DFT results

## RuB2 [Pmmn]
DFT-r2SCAN results
remark: without LO-TO splitting
highest zone-center phonon: 828 cm⁻¹

## TiGeO4 [Cmmm, no. 65]
DFT-PBE results
remark: without LO-TO splitting
highest zone-center phonon: 772 cm⁻¹